[r²SCAN] V_O with 2 added F near the a-HfO₂/a-Al₂O₃ interface, at a depth of 0.1 Å in amorphous Al₂O₃ from interface 1 (remark: one site in one model; includes a wider rearrangement of the stack; its depth differs with its charge; not checked against measurements): dissociation energy into 2 separate interstitial F atoms 5.2 Å into amorphous HfO₂ (positive if bound), Fermi level at the conduction band minimum of amorphous HfO₂ = -0.48 eV